DFT (r2SCAN) gives HfTaNb2C4 (space group P4/mmm) a bulk modulus B0 of 303 GPa.